With r²SCAN, we obtain for α-UNa<sub>2</sub>O<sub>4</sub> (+3% [010]/[100] shear strain) a total (electronic + ionic) dielectric constant of 10.3.
With HSE06, we obtain for Al<sub>2</sub>Fe<sub>2</sub>Y [I4/mmm] (remark: doubtful: it relaxed to a cell whose proportions differ from the given one's by over 8%) an average DOS within approximately ±0.2 eV of the Fermi level of 0.535 states/eV per atom, a spin polarization P close to the Fermi level of -8.10 %, a second-order elastic constant C<sub>11</sub> of 109.1 GPa, a second-order elastic constant C<sub>12</sub> of 77.47 GPa, a second-order elastic constant C<sub>13</sub> of 55.55 GPa and a second-order elastic constant C<sub>33</sub> of 111.8 GPa.
With r²SCAN, we obtain for PbCo<sub>4</sub>Fe<sub>8</sub>Ge<sub>3</sub> [P-43m] an average DOS within approximately ±0.4 eV of the Fermi level of 0.655 states/eV per atom, a spin polarization P close to the Fermi level of -41.72 %, a shear modulus (VRH average) of 67.03 GPa, a Young's modulus (Voigt–Reuss–Hill average) of 176.7 GPa, a second-order elastic constant C<sub>11</sub> of 198.4 GPa and a second-order elastic constant C<sub>12</sub> of 143.5 GPa.
With PET-MAD-S 1.6 (machine-learned potential), we obtain for In<sub>2</sub>CaSr<sub>2</sub>As<sub>4</sub> [C2/m] an E<sub>f</sub> of -0.99 eV atom⁻¹.
With r2SCAN+D3(BJ), we obtain for HgI [I4/mmm] (at 1 GPa) an electron band mass of 0.19 m₀.
Calculations on PdLa<sub>4</sub>O<sub>7</sub> [C2/m] (-1% [001] uniaxial strain) with PET-OMAD-S (machine-learned potential) yield an E(ε) − E(0) of 0.710 meV atom⁻¹ and an applied uniaxial stress (σ > 0 for tension) of -1.443 GPa.
Calculations on Al<sub>6</sub>Mn [Cmcm] with r2SCAN+rVV10 yield a cell volume per atom of 14.9 Å³ per atom.
Calculations on VHfO<sub>4</sub> [I4<sub>1</sub>md] (+1.5% strain along [100], no Poisson relaxation) with r²SCAN yield an average DOS within approximately ±0.4 eV of the Fermi level of 0.250 states/eV per atom, a spin polarization P close to the Fermi level of 99.96 %, a maximum site-projected spin moment of 1.057 μB, an E(ε) − E(0) of 3.262 meV atom⁻¹ and an applied uniaxial stress (σ > 0 for tension) of 6.594 GPa.
Calculations on NbRb<sub>3</sub>O<sub>4</sub> [I-42m] ((100)-plane biaxial strain: +1.5%) with GW (G0W0 from PBEsol) yield a calculated bandgap of 4.99 eV.
With r²SCAN, we obtain for W<sub>2</sub>ZrTiC<sub>4</sub> [P2/m] a Debye characteristic temperature from elastic data of 673.9 K.
With r²SCAN, we obtain for LiPt<sub>8</sub> [I4/mmm] a cell volume per atom of 14.8 Å³ per atom.
With HSE12s+SOC, we obtain for InRu<sub>2</sub>Y<sub>3</sub> [P4/mmm] an average DOS within approximately ±0.2 eV of the Fermi level of 0.432 states/eV per atom.
With r²SCAN, we obtain for Cs<sub>3</sub>SbO<sub>4</sub> [Imm2] a cell volume per atom of 26.5 Å³ per atom.
With r²SCAN, we obtain for NiCo<sub>2</sub>Si<sub>2</sub> [R3m] a K<sub>0</sub> of 224 GPa.
With PET-OMAD-S (machine-learned potential), we obtain for PbSn2MgTe4 [Pmm2] a K<sub>0</sub> of 43 GPa.
With LDA, we obtain for C<sub>2</sub>H<sub>18</sub>CdN<sub>2</sub>O<sub>12</sub>S<sub>2</sub> [P-1] (at 1 gigapascals) an electron band mass of 0.88 m₀.
With SevenNet-0+D3(BJ) (machine-learned potential), we obtain for CsIBr6 [P-1] (started as P1) an E<sub>f</sub> of -0.86 eV atom⁻¹.
With HSE06, we obtain for GaHg<sub>5</sub>Mn<sub>2</sub> [Pbam] (remark: not the ground state; doubtful: the cells may differ in a second way, such as a distortion that only some of them made, so their differences needn't come from the stated change) an average DOS within approximately ±0.4 eV of the Fermi level of 0.358 states/eV per atom and a maximum site-projected spin moment of 4.507 μB.
With PET-MAD-S 1.6 (machine-learned potential), we obtain for Ag<sub>5</sub>Si [Amm2] a cell volume per atom of 16.9 Å³ per atom.
Calculations on CdNa<sub>2</sub>CsF<sub>5</sub> [Immm] with HSE06 yield a calculated lowest direct bandgap of 6.477 eV and an optical transition energy (median) of 15.41 eV.
With r²SCAN, we obtain for FeZr<sub>2</sub>Hf<sub>4</sub>As<sub>2</sub> [Amm2] (-2% [010] uniaxial strain) a lattice parameter a of 3.528 Å, a b of 12.69 Å, a unit-cell edge length c of 7.533 Å, a crystallographic density D<sub>x</sub> of 10.86 g/cm^3, a mean NN distance of 2.710 Å and a shortest center-to-vertex distance in the Zr coordination polyhedron of 2.556 Å.
With SevenNet-l3i5 (machine-learned potential), we obtain for Cs<sub>3</sub>SF [Pm-3m] a K<sub>0</sub> of 17 GPa.
Calculations on AlPd<sub>3</sub>WMo<sub>2</sub>Ge<sub>2</sub> [Pm] with r²SCAN yield an E<sub>f</sub> of -0.04 eV atom⁻¹.
With PBEsol, we obtain for LaPO<sub>4</sub> [I4<sub>1</sub>/a] a calculated lowest direct bandgap of 4.717 eV. Experiment gives LaPO4 (P21/c) a band gap of 8.7 eV.